- CsW2(NO2)F14 (space group P-1): r²SCAN+rVV10 theoretical band gap 4.23 eV
- Ti2CN (space group I41/amd): r²SCAN theoretical band gap 0.00 eV
- Li3Ta3OS2F12 (space group Cmcm): r²SCANh theoretical band gap 3.73 eV
- SrSb2Te8Se2 (space group C2221): HSE06 theoretical band gap 0.96 eV
- garnet-type Na3Sc2V3O12: HSE06 theoretical band gap 4.80 eV
- InGe2As (space group Pmn21): HSE06 theoretical band gap 0.40 eV
- ScMg3B8 (space group P6/mmm): r²SCAN theoretical band gap 0.00 eV
- SrCaTaN3 (space group Cc): r²SCANh theoretical band gap 3.67 eV
- ordered Mg0.8Cd0.2S (space group P3m1): HSE06 theoretical band gap 3.22 eV
- LaAcAl2O6 (space group Fm-3m): DD-r²SCANH with spin-orbit coupling theoretical band gap 6.03 eV
- Na3Li2SrNbNiAs4 (space group Pm): HSE06 theoretical band gap 0.54 eV
- pyrochlore Bi2Ti2O7: HSE06 theoretical band gap 3.92 eV [expt.: band gap = 2.8 eV (pyrochlore, approximate)]
- Be2Ga4Sn2SiO14 (space group P31): HSE06 theoretical band gap 4.44 eV
- CaAg3 (space group P63/mmc): r²SCAN theoretical band gap 0.00 eV
- Ga3O3N (space group P63/m): HSE06 theoretical band gap 1.47 eV
- MgHfN2 (space group R-3m): HSE06 theoretical band gap 2.16 eV
- CaAg2Te2 (space group P-3m1): G0W0 with spin-orbit coupling theoretical band gap 1.79 eV
- Be12SiB6 (space group Pmm2): r²SCAN theoretical band gap 0.00 eV
- Be3PdTe4 (space group P42/mmc): HSE06 theoretical band gap 1.21 eV
- CaZnSi7P2 (space group R3m): HSE06 theoretical band gap 0.00 eV
- Sc6RuSe2 (space group P-62m): PBEsol theoretical band gap 0.00 eV
- B1 MgSe: DD-r²SCANH with spin-orbit coupling theoretical band gap 3.24 eV [expt.: MgSe (zincblende, F-43m): band gap = 4.0 eV]
- chalcopyrite CdSnP2: HSE06 theoretical band gap 1.20 eV [expt.: band gap = 1.23 eV (77 K, direct, A transition, photoluminescence)]
- InPCl8 (space group I-4): HSE06 theoretical band gap 4.58 eV